Simulation summary

As5GeSc8 (I-4) | DFT-r2SCAN | states at the Fermi level 0.62 per eV per atom
Pb2Sn3Se6 (C2/m) | r²SCAN+rVV10 | mean Bader basin volume (Pb) 26.5 Å³ | mean Bader basin volume (Sn) 21.7 Å³ | mean Bader basin volume (Se) 33.0 Å³
ErHoK2Te4 (P2/m) | r²SCAN+rVV10 shifted to the HSE06 gap | refractive index at 589 nm (perpendicular to the ab plane) 2.58 | refractive index at 589 nm (along b) 2.88 | refractive index at 589 nm (along a) 2.88
Ca6Ag2Sn7 (C2/m) | DFT-r2SCAN | states at Fermi level with spin-orbit coupling 0.27 per eV per atom
Y3Ni4Al2 (C2/m) | DFT-r2SCAN | reflectance (450 nm) 51 % | reflectance (550 nm) 56 % | reflectance (633 nm) 57 % | reflectance (650 nm) 57 %
C11H10O4 (P-1) | r²SCAN+rVV10 shifted to the HSE06 gap | refractive index at 589 nm (at 41° from b) 1.59 | refractive index at 589 nm (at 29° from c) 1.83 | refractive index at 589 nm (at 50° from b) 1.91
N2OZr2 (P1) | r²SCAN shifted to the HSE06 gap | refractive index at long wavelengths 2.56 | electronic permittivity 6.57 | refractive index at 589 nm 2.69 | birefringence at long wavelengths 0.041 | birefringence at 589 nm 0.054 | Abbe number 16
La2Pd9Sc (P4/mmm) | DFT-r2SCAN | states at the Fermi level per eV per atom of its element (La 5d) 0.35 | states at the Fermi level per eV per atom of its element (La 4f) 0.027 | states at the Fermi level per eV per atom of its element (Sc 3d) 0.28 | states at the Fermi level per eV per atom of its element (Pd 4d) 0.071
MoPdP2 (P63/mmc) | DFT-r2SCAN | plasma frequency 3.19 eV | rms Fermi velocity 4.89 ×10⁵ m/s | resistivity times mean free path 24.9 ×10⁻¹⁶ Ω m² | lowest plasma frequency 2.99 eV | highest plasma frequency 3.56 eV | resistivity times mean free path along best axis 21.4 ×10⁻¹⁶ Ω m²
Sr2CaYS4 (P2/m) | DFT-r2SCAN | wavelength (dip in reflectance) 680 nm | reflectance (dip in reflectance) 2 %
CdCu2GeSeTe3 (Cm) | r²SCAN+rVV10 | distance to the next valence band 0.03 eV
AlAu2In (P2_1/m) | DFT-r2SCAN | permittivity at 633 nm (ε1) -17 | permittivity at 633 nm (ε2) 21
AgCuGaInTe4 (I-4) | r²SCAN+rVV10 | electron density of states mass 0.070 m_e | effective density of conduction states at 300 K 4.6e+17 per cm³ | distance to the next conduction band 1.10 eV | hole mass 0.47 m_e | hole density of states mass 0.63 m_e | effective density of valence states at 300 K 1.2e+19 per cm³
KS3SiTl (C2/m) | r²SCAN+rVV10 | nearest neighbours (Si–S) 2.08 Å | nearest neighbours (Tl–S) 2.96 Å | nearest neighbours (K–S) 3.22 Å
B2CaCoRh (I-4m2) | DFT-r2SCAN | plasma frequency 2.10 eV | rms Fermi velocity 4.08 ×10⁵ m/s | resistivity times mean free path 48.9 ×10⁻¹⁶ Ω m² | lowest plasma frequency 1.66 eV | highest plasma frequency 2.29 eV | resistivity times mean free path along best axis 42.4 ×10⁻¹⁶ Ω m²
CrFeV6 (C2/m) | DFT-r2SCAN | states at the Fermi level 0.79 per eV per atom
LaSr2Zn6 (P6/mmm) | DFT-r2SCAN | field gradient Vzz (Sr) -1.44 ×10²¹ V/m² | field gradient's asymmetry (Sr) 0.00 | quadrupole coupling size (Sr) 10.6 MHz | highest NQR line (Sr) 1.77 MHz | field gradient Vzz (La) -9.28 ×10²¹ V/m² | field gradient's asymmetry (La) 0.00
Au5Bi2Ge2 (C2/m) | DFT-r2SCAN | mean Bader basin volume (Au) 23.7 Å³ | mean Bader basin volume (Ge) 17.8 Å³ | mean Bader basin volume (Bi) 30.1 Å³
CaSe2 (C2/c) | DFT-HSE06 | computed band gap 1.19 eV
PdPO4·H2O (C2/c) | DFT-r2SCAN | mean spins with what they induce (Pd) 1 μB
Ge3Ni2S3 (R-3) | DFT-r2SCAN | band centre from the Fermi level (filled shells, S 3p) -4.83 eV
YScInGa (P4mm) | DFT-r2SCAN | quadrupole coupling size (Ga) 0.301 MHz | highest NQR line (Ga) 0.151 MHz
CrTaO5 (Pnma) | r²SCAN+U | states at the Fermi level 0.16 per eV per atom
Sr6Si2Bi (Immm) | DFT-r2SCAN | electrons per atom (filled shells, Si 3p) 4.0 | band centre from the Fermi level (filled shells, Si 3p) -1.57 eV | electrons per atom (filled shells, Bi 6s) 1.9 | band centre from the Fermi level (filled shells, Bi 6s) -10.60 eV | electrons per atom (filled shells, Bi 6p) 4.9 | band centre from the Fermi level (filled shells, Bi 6p) -2.09 eV